## rhombohedral neodymium oxyfluoride [R-3m]
HSE06 results
calculated band gap: 4.8 eV

## triclinic FeSb2Se4 [P-1], arsenic dopant on a selenium site (As(Se)) (site 2 of 4), 1 in 16
r²SCAN results
remark: not the ground state
density of states within about 0.4 eV of the Fermi level: 0.243 states/eV per atom
spin polarisation near the Fermi level: -34.34 %
net spin moment of the cell: 16.83 μB
largest spin moment on one atom: 3.653 μB

## YNiSiN, (100)-oriented film, about 7 Å thick (on the ordered crystal's own axes), with Fe for the outermost Ni
GGA-PBEsol results
work function: 3.8 eV

## tetragonal Mg2Sc2Cu(110) surface [I4/mmm], 9.2 Å film
r²SCAN results
mean distance to the nearest neighbour: 2.789 Å
distance between the film's outermost nuclei: 6.924 Å
shortest distance between two atoms: 2.619 Å

## orthorhombic Sr2CuNi3Sb4 [C222], cobalt dopant on a nickel site (Co(Ni)) (5-fold site), 1 in 9
r²SCAN results
substitution energy: 0.7 eV

## monoclinic IrBiSb [P2_1/c]
HSE06 results
calculated band gap: 0.2 eV

## tetragonal NiCu2Zn3(110) surface [P4/mmm], 5.6 Å film
LDA results
surface energy: 2.3 J/m²

## tetragonal ordered Hf0.5Zr0.5In0.5Al0.5 [P4mm], iron dopant on an aluminum site (Fe(Al)), 1 in 8
GGA-PBEsol results
substitution energy: 0.8 eV

## tetragonal Ir2PtCo3 [P4/mmm]
PBEsol+DMFT results
calculated band gap: 0.0 eV

## monoclinic ordered In0.75Al0.25N [Pm], mercury dopant on an aluminum site (Hg(Al)) (site 1 of 2), 1 in 4
HSE06 results
remark: doubtful: the k-mesh, or the interpolation on it, may be too coarse
calculated widest gap near the Fermi level: 0.351 eV
calculated gap between filled and empty levels: 0.000 eV

## rhombohedral ordered CdS0.75Se0.125Te0.125 [R3m], neutral cadmium vacancy (V(Cd)) (site 7 of 8), 48-atom cell, from the pure elements
PET-MAD-S 1.6 (machine-learned potential) results
formation energy: 3.9 eV

## rhombohedral CdAlSbSe [R3m]
mBEEF results
hole mass (harmonic mean over directions): 0.229 m_e